Calculated properties

An O atom (bonded to 3 Ga and 1 Zn at 1.88 to 2.18 Å) in amorphous mixed oxide of indium, gallium and zinc in the atomic proportions 1:3:2 (quenched structure 7, no defects) was studied in HSE06 on r2SCAN geometries (remark: such values missed their lab check; a learned potential made the glass), where its electric quadrupole coupling constant C_Q of the O-17 nucleus equals -2.00 MHz.
Within LAK on r2SCAN geometries, an O atom (bonded to 3 In; 3.00 Å from the defect) at interstitial H (charge -1; as H on metal; nearest metals In at 1.8 Å, Zn at 2.7 Å, Zn at 2.7 Å, Ga at 2.9 Å and Ga at 3.3 Å) in low-density amorphous InGaZnO4 (5.24 g/cm³) (remark: such values missed their lab check; a learned potential made the glass; usually not the lowest form at this charge) is found to have an electric quadrupole coupling constant C_Q of the O-17 nucleus of 6.08 MHz.